Simulation summary

V2N [P-31m], B bound to the N vacancy, energetically preferred site on the N sublattice
functional: RPBE on rescaled r2SCAN geometries
remark: not checked against measurements; the lowest interstitial has a host atom off its site, which may take a high barrier to reach; in the undisturbed crystal it would dissolve less, bind to vacancies more strongly and perhaps move faster
log10 of the vacancy concentration per host atom required to trap 50% of the B at 100 °C: -25.4
log10 of the vacancy concentration per host atom required to trap 50% of the B at 400 °C: -14.2
log10 of the vacancy concentration per host atom required to trap 50% of the B at 800 °C: -9.0

Ti2CN [I41/amd], B trapped at a vacancy of Ti
functional: r2SCAN+rVV10 on rescaled r2SCAN geometries
remark: not checked against measurements
log10 of the vacancy concentration per host atom required to trap 50% of the B at 100 °C: -60.4
log10 of the vacancy concentration per host atom required to trap 50% of the B at 400 °C: -33.7
log10 of the vacancy concentration per host atom required to trap 50% of the B at 800 °C: -21.3